Computed values

r2SCAN+rVV10 predicts that the (111) surface plane of BaSe (barium monoselenide) (Pm$\bar{3}$m) (outermost layer half a layer of Se, subsurface Ba) has a surface energy per unit area of 0.65 J m-2.
DFT (r2SCAN) predicts that the (01-12) surface of KAuF6 (R-3m) (ending in F over 2 F) has a surface energy per unit area of 0.18 J m-2.